At the detailed balance with unit sticking on rev-vdW-DF2 level, Co(Me-amd)2 adsorbed on Co(0001) (Me-amd: N,N'-dimethylacetamidinate) (remark: this method missed its lab check on binding energies) shows a lg(k<sub>des</sub>/s⁻¹) at T = 400 °C of -0.8.
According to LDA, planar-constrained hexagonal h-Al<sub>0.75</sub>Sc<sub>0.25</sub>N with 4.17% of the cations replaced by Zn and 4.17% by Si (zero stress, one Al<sub>32</sub>Sc<sub>12</sub>Si<sub>2</sub>Zn<sub>2</sub>N<sub>48</sub> special quasirandom structure (SQS)) (remark: not checked against measurements) has a cell length a of 3.371 Å and a unit-cell parameter c of 4.210 Å.
At the ωB97M-V/C-PCM//B3LYP-D4 with no outer waters and a literature proton hydration energy level, the reaction [Ge(C<sub>3</sub>H<sub>2</sub>O<sub>4</sub>)<sub>2</sub>(H<sub>2</sub>O)<sub>2</sub>](aq) ⇌ [Ge(C<sub>3</sub>H<sub>2</sub>O<sub>4</sub>)<sub>2</sub>(OH)(H<sub>2</sub>O)]⁻(aq) + H⁺(aq) (ligand, in any protonation state: malonate) (remark: the same calculation in ωB97M-V/SMD missed its lab check) shows a dissociation constant (pKa, 25 °C) of -8.9.
According to RPBE//rev-vdW-DF2, the CH<sub>3</sub>N* → CH<sub>2</sub>N* + H* step on Al-terminated D0₂₃-ZrAl<sub>3</sub>(110) (remark: not checked against measurements) has an energy change of the surface reaction, each species adsorbed on its own of 0.33 eV.
At the r2SCAN+rVV10 level, the band of the Ru-F stretch of F bonded to Ru and W (mixed with the skeletal bend at W bonded to five F and three Ru; one mode per cell) at the reacting site before the step WF5* → WF4* + F* (earlier: WF6 dissociates at its bond to F) on uncovered (0001) face of ruthenium (1.0 nm² surface cell) shows an avg. bond length (stretching bonds) of 2.255 Å, a Cartesian spring constant between the bonded atoms along the internuclear axis of 2.2 eV/Å² and a relative weight of the specified vibration in the band of 71 %.
According to transition-state theory on RPBE//r2SCAN+rVV10, the etch step (*O)2SiF2 + H2O(g) → (*O)SiF2(OH) + *OH (H2O breaking the Si-O back bond; once the site has reacted with 1 HF) on α-cristobalite SiO2(101) with 4.9 NH2 per nm² (1.63 nm² cell) (remark: r2SCAN+rVV10 missed its lab check on barriers; the surface is metastable, as it has a lower form) has a log₁₀ of the barrier-crossing rate (s⁻¹ per free site) from the gas phase at 25 °C and 1 Torr of -21.6, a log₁₀ of the barrier-crossing rate (s⁻¹ per free site) from the gas phase at 250 °C and 1 Torr of -11.7 and a log₁₀ of the barrier-crossing rate (s⁻¹ per free site) from the gas phase at 600 °C and 1 Torr of -6.3.
At the r²SCAN level, an O atom (bonded to 2 In and 2 Ga; 2.50 Å from the defect) at an O vacancy with one H 2.1 Å away (charge -1; as H on metal; the missing O was bonded to 1 In and 3 Zn; the metals nearest to the vacant site are Zn at 1.6 Å, Zn at 1.9 Å, In at 2.0 Å, Zn at 2.7 Å and Zn at 3.3 Å) in a-In–Ga–Zn–O with cation ratio In:Ga:Zn = 3:1:1 (remark: such values missed their lab check; a learned potential made the glass; it may ionize in a larger cell; metals trap two of the electrons, and in HSE06 such forms are almost never as stable as charge +1) shows a C_Q (e²qQ/h) of ¹⁷O of 2.31 MHz and a quadrupole asymmetry parameter η of 0.34.
According to TASK, an N vacancy near the interface of Si3N4 on Si(111) (4.5 Å into the amorphous Si3N4 from interface 1, at a site bonded to 3 Si) (remark: one site in one model; one charge is only metastable; the same calculation in HSE06 missed its lab check) has a defect level (+1/-1) above E<sub>V</sub> of silicon of -0.20 eV and a defect level (0/-1) above E<sub>V</sub> of silicon of -0.75 eV.
At the RPBE//rev-vdW-DF2 level, the reaction Sc(Me-amd)Cp2* → Sc(CH3NC(CH3)NCH2)Cp2* + H* on Al/Sc-terminated Al3Sc(111) precovered with 10.3 Sc per nm² (2.03 nm² cell, Me-amd: N,N'-dimethylacetamidinate) (remark: the program warned about an electronic state; an adsorbate's ring lies on the surface, and has nearly left its metal; an adsorbed state may be short-lived; it may split as it lands; further bonds break past the saddle) shows an E<sub>a</sub> from the adsorbed reactant of 0.16 eV.
At the TASK level, interstitial H near the interface of nitrided SiO2 on Si(110) (depth 9.4 Å in Si (interface 1), bonded to 2 Si in charge state +1 and to 1 Si in charge state -1) (remark: one site in one model; a metastable level in HSE06; the same calculation in HSE06 missed its lab check) shows a defect level (+1/0) above E<sub>V</sub> of silicon of 0.68 eV.
At the r²SCAN level, interstitial O in amorphous InGaZnO4 (cooled at 270 K/ps) (at a site where it rests at charge 0 as a peroxide ion, with O bonded to In at 2.15 Å, In at 2.21 Å, Zn at 2.36 Å, and O bonded to Zn at 1.99 Å, Zn at 2.12 Å) (remark: a learned potential made the glass; not checked against measurements, and a related check on crystals missed; one site in one model) shows a trap level E<sub>t</sub> − E<sub>v</sub> (−2/0) of 0.67 eV.
At the PBEsol ΔSCF on r2SCAN+rVV10 geometries level, a surface O atom (bonded to 2 Hf; level with the adsorbate-free surface's top heavy atom) beside reacted Cl2 (split into Cl (on Hf) and Cl (on O)) on clean m-HfO<sub>2</sub>(001) (coverage = 0.95/nm2) (remark: its lab check passed, but had no case like this; the surface is metastable, as it has a lower form; other products may be lower) shows a BE(O 1s) relative to E<sub>vac</sub> of the surface prior to adsorption (single-line experimental calibration) of 535.21 eV and a ΔBE(O 1s) vs. the substrate peak of -0.97 eV.
According to RPBE on rescaled r2SCAN geometries, cleavage on the (111) plane of NiGa in Pm-3m (with a stepped cut in a cell of 4.07 × 7.05 Å) (remark: not checked against measurements) has a relaxed work of separation W<sub>sep</sub> for the lowest-energy structure found with r2SCAN (both surfaces combined) of 2.08 J/m^2.
At the HISS level, interstitial hydrogen close to the interface of a-Al<sub>2</sub>O<sub>3</sub> on 1L MoS<sub>2</sub> (0.4 Å into the monolayer MoS2 from interface 2, bonded to 1 O at charge +1, bonded to 1 Al at charge -1, Fermi level at the VBM of monolayer MoS2, against H2 molecules) (remark: one site in one model; not converged with the cell's size; its depth differs with its charge; not checked against measurements) shows a ΔH<sub>f</sub> (q = -1) of 2.09 eV.
According to GGA-PBEsol, the band of the bend of NH bonded to two Si (the higher in wavenumber of 2 such; one mode per cell) at the reacting site before the step N-H* + Ru(EtCp)(dmpd) → N-Ru(EtCp)* + Hdmpd (dmpd = 2,4-dimethylpentadienyl) on β-Si<sub>3</sub>N<sub>4</sub>(0001) with 6.0 NH<sub>2</sub>/nm² and 6.0 NH/nm² (1.5 nm² surface cell) (remark: not checked against measurements; rough, from few k-points) has an absolute IR intensity A per cell (E ∥ surface, both directions summed) of 190 km/mol.
According to RPBE on rescaled rev-vdW-DF2 geometries, subsurface interstitial F under the Co/Si-terminated CoSi2(110) surface (the most weakly bound atom of an adsorbed layer of 9.9 F atoms/nm² (8 per cell), with the others left on the surface, most stable site up to 2.15 Å deep) (remark: the same calculation in rev-vdW-DF2 missed its lab check on pure metals; the layer reconstructs the surface, and other reconstructions may be lower; reference state: metastable, as a structure with a displaced host atom lies lower) has an energy relative to the adsorbed state F* of 3.24 eV.
At the HSE06 on r2SCAN+rVV10 geometries level, HfS<sub>2</sub> (P-3m1) with Cl replacing 2.08% of the S atoms, i.e. 6.2×10²⁰ Cl atoms per cm³ (periodically doped bulk layered solid, neutral dopants, cell held at the pristine r2SCAN+rVV10 size and shape, no spin-orbit interaction) (remark: this method missed its lab check) shows a theoretical ΔE<sub>g</sub> on doping (host-like band edges) of 0.017 eV.
According to LAK + Landauer transport, Ag at the Σ19 (116)[1-10] symmetric tilt grain boundary in bcc Mo (substituting for Mo, 1.63 solute atoms per nm²) (remark: the same calculation in r2SCAN missed its lab check on pure metals' clean boundaries; may not be converged) has an impurity-induced excess boundary resistance (resistance × area) of 0.032 fΩ m², a resistance-area product of 0.929 fΩ m², a mean reflection coefficient for electrons of 52.5 % and a Landauer–Büttiker conductance per unit area of 0.5653 ×10¹⁵ S/m².
According to HSE, an O atom (bonded to 1 Si at 1.65 Å and 2 Hf at 2.09 to 2.58 Å; 3.5 Å from the defect's centre; 0.9 Å into the amorphous SiO2 from the interface) at interstitial H (charge +1; 2.0 Å into the amorphous SiO2 from the interface) in a stack of amorphous Hf0.5Zr0.5O2 on amorphous SiO2 (remark: one small model of the interface) has a q_O (IAO, ground state) of -0.90 e.
According to r²SCAN, an O atom (bonded to 1 In and 2 Ga; 2.83 Å from the defect) at an O vacancy (charge +2; the missing O was bonded to 1 In, 2 Ga and 1 Zn; nearest metals Ga at 1.9 Å, Zn at 2.2 Å, In at 2.3 Å, Ga at 2.4 Å and Ga at 3.5 Å) in a-In–Ga–Zn–O with cation ratio In:Ga:Zn = 1:4:1 (remark: not checked against measurements; a learned potential made the glass; includes a lasting rearrangement of the glass; without the cell's charged background, about 0.2 eV higher per unit of positive charge; with the core hole its sign may differ) has an initial-state contribution to the O 1s binding energy shift from the average over O atoms in the defect-free film of 0.24 eV and an initial-state contribution to the O 1s binding energy shift, referenced to the same atom with no defect present of 0.20 eV.
At the G0W0@ωB97X-D3(BJ)//ωB97X-D3(BJ) level, gaseous Ir(C2H4)2 (name: bis(ethylene)iridium) (remark: not checked against measurements) shows a binding energy of occupied level 13, counted from the highest, with levels of like energy grouped of 16.0 eV, a binding energy of occupied level 14, counted from the highest, with levels of like energy grouped of 19.5 eV, a binding energy of occupied level 15, counted from the highest, with levels of like energy grouped of 24.2 eV and a binding energy of occupied level 16, counted from the highest, with levels of like energy grouped of 24.5 eV.
At the ωB97X-D3(BJ) level, gas-phase ligand exchange between SiCl<sub>2</sub>(CH<sub>2</sub>CH<sub>3</sub>)<sub>2</sub> and Zn(C<sub>2</sub>H<sub>5</sub>)<sub>2</sub> to form SiCl(CH<sub>2</sub>CH<sub>3</sub>)<sub>3</sub> and Zn(C<sub>2</sub>H<sub>5</sub>)Cl shows an entropy of activation at 298 K with respect to the free reactants (singlet channel, 1 bar standard state) of -197.1 J/(mol K) and a zero-point vibrational energy contribution to the enthalpy of activation from separated reactants along the singlet path of 4.6 kJ/mol.
According to optB86b-vdW on r2SCAN geometries, Y migration by the vacancy mechanism in Mo3Si in Pm-3n (on Mo's site, paired with a vacancy of Mo) (remark: not checked against measurements) has an impurity–vacancy binding energy (positive if attractive) of 1.67 eV.
At the DD-r2SCAN level, the Si<sub>Hf</sub>-V<sub>O</sub> complex in HfZrO<sub>4</sub> in Pc, #7 (on the O sublattice with 2 Hf and 1 Zr neighbours, average bond length 2.11 Å, total magnetization 0 μB for q = 0 and 1 μB for q = -1, in a metastable structure at q = 0) (remark: one vibration describes it poorly; such barriers missed their lab check, and real ones can be far lower) shows an electron capture barrier from Marcus theory (initial charge state 0) of 0.01 eV.
At the r2SCAN on HSE06 geometries level, Ge on Al's site next to Ti on Al's site in wurtzite AlN in P63mc (charge +1, spin 1/2, about Cs symmetry, nucleus: Ge with 4 N at 1.86 to 1.89 Å, part of the defect, 3.24 Å from the atom with the most spin) shows a ⁷³Ge quadrupolar coupling constant of 10.1 MHz and a Voronoi spin population of the atom of 0.016 electrons.
According to TASK, missing O atom with 2 H atoms added, near the boundary of amorphous La<sub>2</sub>O<sub>3</sub> on amorphous SiO<sub>2</sub> (distance from interface 1 into the amorphous La<sub>2</sub>O<sub>3</sub>: 1.8 Å) (remark: one site in one model; a metastable level in HSE06; the passivant doesn't stay bonded at the defect; the defect moves or rebonds away from this site; includes a wider rearrangement of the stack; an unsure charge correction; its depth differs with its charge; the same calculation in HSE06 missed its lab check) has an ε(+4/+3) − E<sub>VBM</sub>, a-La<sub>2</sub>O<sub>3</sub> of 3.46 eV.
According to rev-vdW-DF2, C<sub>2</sub>H<sub>5</sub> on Al/Cu-terminated θ-CuAl<sub>2</sub>(101) has a d<sub>min</sub>(C–Al), adsorbate C to surface Al of 2.01 Å, a maximum C-H bond length within the adsorbate of 1.11 Å and an intramolecular C–C bond length of the adsorbed species of 1.53 Å.
At the GGA-PBEsol level, the band of the O-H stretch of weakly hydrogen-bonded OH bonded to three La (the lower in wavenumber of 2 such; one mode per cell) at the reacting site after the step O-HfCl3* + H2O → O-HfCl2(OH)* + HCl (earlier: HfCl4 binds at O-H and loses Cl as HCl) on La<sub>2</sub>O<sub>3</sub>(0001) (hexagonal, hydroxylated, 10.0 OH/nm²) (1.2 nm² surface cell) (remark: such values missed their lab check in r2SCAN+rVV10; one of several forms of this termination; the product may have lower forms) shows a harmonic normal-mode frequency of 3454 cm⁻¹.
According to r2SCAN+rVV10, the reaction O-H* + SiH2Cl2 → O-SiH2Cl* + HCl (first ligand exchange) on hydroxylated bixbyite In2O3(111), with 3.4 bridging OH per nm² (1.78 nm² cell) has an E<sub>HOMO</sub> (slab, vs. vacuum, before reaction) of -5.78 eV and a vacuum-aligned lowest empty level of the slab before the surface reaction of -4.04 eV.
At the rev-vdW-DF2 level, an ordered monolayer of the carboxylic acid C9H18O2 (R-COOH → RCOO* + H*, R = octyl, H* on a surface anion) on bare tetragonal SrTiO3(001), SrO-ended (remark: not checked against measurements; a small difference, which magnifies errors) shows a differential reaction energy per molecule from 3.30 to 4.95 molecules/nm² (negative = favorable) of -2.0 eV.
At the DD-r2SCAN level, the C<sub>Al</sub>-V<sub>O</sub> complex in sapphire (Al<sub>2</sub>O<sub>3</sub>) (spin magnetic moments of 1 and 0 μB in charge states +2 and +1, respectively) (remark: one charge is never the lowest (negative U); a lower electronic state was found; such values missed their lab check) shows a vertical luminescence energy for conduction-band electron capture, initial defect charge +2 of 2.79 eV, a vertical absorption energy for exciting an electron from the defect at charge +1 to the conduction band of 8.97 eV, a vertical PL energy, valence band hole captured by the defect at q = +1 of 1.18 eV and a vertical hole photoionization energy of the defect in charge state +2 of 7.36 eV.
According to HSE06 on r2SCAN geometries, an O atom (bonded to 1 In, 1 Ga and 2 Zn; 3.37 Å from the defect) at an O vacancy holding one H (charge -1; as H on metal; the missing O was bonded to 1 In, 1 Ga and 1 Zn; nearest metals Zn at 1.5 Å, Ga at 1.8 Å, In at 2.0 Å, Ga at 2.7 Å and Zn at 3.5 Å) in a-In–Ga–Zn–O with cation ratio In:Ga:Zn = 2:1:1 (remark: such values missed their lab check; a learned potential made the glass; the structure isn't a minimum in HSE06; it may ionize in a larger cell; metals trap two of the electrons, and in HSE06 such forms are almost never as stable as charge +1) has a C_Q (e²qQ/h) of ¹⁷O of -2.54 MHz.